DFT results

| formula | space group | functional | E_form [eV atom⁻¹] |
|---|---|---|---|
| rubidium selenide | P63mc, #186 | DFT-PBE | -1.0 |
| cobalt phosphosulfide | Pca21, #29 | DFT-PBE | -0.6 |